{"compound": "the reaction Ni(tmeda)Cl2* → Ni(CH3N(CH2)CH2CH2N(CH3)CH3)Cl2* + H* on Al/Ni-terminated NiAl(110) precovered with 11.0 H per nm²", "system": "1.64 nm² cell, tmeda: tetramethylethylenediamine", "method": "harmonic transition-state theory on RPBE//rev-vdW-DF2", "remark": "any barrier to entering the layer is left out; may be too fast, as any rise to the separated fragments isn't counted; may be bound too weakly, as this method favours another spin", "common logarithm of the reaction probability per surface collision from the gas phase at 300 °C, layer blocking not included": -20.8}